DFT results

Rh4TaHf3 in Cm, No. 8 by DFT (r2SCAN) => D(E) averaged from about 0.4 eV below to about 0.4 eV above E_F 0.582 states/eV per atom, isotropic shear modulus μ (Hill approximation) 41.63 GPa, E_Hill 116.5 GPa, Γ-point frequency of the computational cell's topmost phonon branch 206.5 cm^-1, mixing enthalpy with respect to P21/m TaRh and P21/m HfRh 14.06 meV per atom, ν_H 0.399
BiIn2Sb3Te2 in P1, No. 1 by hybrid DFT (HSE06) => D(E) averaged from about 0.4 eV below to about 0.4 eV above E_F 0.255 states/eV per atom
Hg2Ag4CaSr5 in C2/m, No. 12, at the lattice parameters of Sr5CaAg4Zn2 by DFT-PBEsol => D(E) averaged from about 0.4 eV below to about 0.4 eV above E_F 0.711 states/eV per atom
Au2Mn in I4/mmm, No. 139 by r2SCAN+rVV10 => D(E) averaged from about 0.4 eV below to about 0.4 eV above E_F 0.308 states/eV per atom, spin polarization P close to the Fermi level -10.99 %, maximum site-projected spin moment 4.197 μ_B; vs measured: ordered moment = 3 μB (CaC2 type, for Mn)
Ni2FeMn3 in P4/mmm, No. 123 by DFT (r2SCAN) => D(E) averaged from about 0.4 eV below to about 0.4 eV above E_F 0.465 states/eV per atom, spin polarization P close to the Fermi level 46.27 %, maximum site-projected spin moment 3.812 μ_B
HfZrV10 in C2/m by DFT (r2SCAN) => D(E) averaged from about 0.4 eV below to about 0.4 eV above E_F 1.565 states/eV per atom
Hg2Sr in Cmmm, No. 65 by optB88-vdW (remark: doubtful: the cell's symmetry or starting geometry may have kept it from a lower structure) => D(E) averaged from about 0.4 eV below to about 0.4 eV above E_F 0.601 states/eV per atom
MoTaN2 in P321, No. 150 by hybrid DFT (HSE06) => D(E) averaged from about 0.4 eV below to about 0.4 eV above E_F 0.354 states/eV per atom